Calculated properties

| crystal | symmetry | system | functional | remark | result |
|---|---|---|---|---|---|
| Ca$_2$PdAu$_3$In$_2$ | P3m1, No. 156 | - | PBEsol | - | bulk modulus B 83 GPa |
| PbSn$_2$ZnSe$_4$ | P4mm, No. 99 | - | SOGGA | - | mean atomic volume 24.7 Å3/atom |
| Ga4Al4TeSe7 | P3m1 | +1.5% biaxial strain in the (0001) plane | PET-MAD-S 1.6+D3(BJ) (machine-learned potential) | - | E$_{strain}$ 3.969 meV per atom; avg. in-plane stress (+ = tension) 1.639 GPa |
| PbMgSn2Te4 | Cmmm | - | r2SCAN+rVV10 | doubtful: it includes the strain energy of another functional's geometry | ΔH$_f$ -0.50 eV/atom |
| ordered Cs$_{0.5}$Rb$_{1.5}$PF$_5$ | Pmm2, No. 25 | - | LDA | - | mean atomic volume 18.0 Å3/atom |
| Pd3In2Sn3 | R-3m | - | r²SCAN | - | a 6.668 Å; unit-cell edge length c 12.81 Å; theoretical density 9.137 g/cc; mean nearest-neighbour distance 2.875 Å; minimum distance from In to its nearest neighbors 2.875 Å; longest In–X distance (X = first-shell neighbor) 2.875 Å |
| V$_5$Mn$_4$Cu | P4/mmm, No. 123 | at 9 gigapascals | r²SCAN | - | change in cell volume -3.404 % |
| MgMn$_4$S$_4$Te | I$\bar{4}$m2, No. 119 | - | MACE-MPA-0 (machine-learned potential) | - | bulk modulus B 43 GPa |